First-principles data

compound; symmetry; system; functional; E_vac − EF [eV]
Mg2V4O9; C2/c; (110) surface, ending in half a plane of Mg2O3 over V2O3; r2SCAN; 3.63
(100)-oriented WRu3 surface; No. 221; terminated by WRu over 2 Ru; r2SCAN; 4.93
(101)-oriented VPd6In surface; No. 123; terminated by a half-occupied layer of PdIn over Pd; r2SCAN; 4.43
Sc5BSe4; I4/m; (101) surface, ending in half a plane of Sc over Se; r2SCAN; 3.33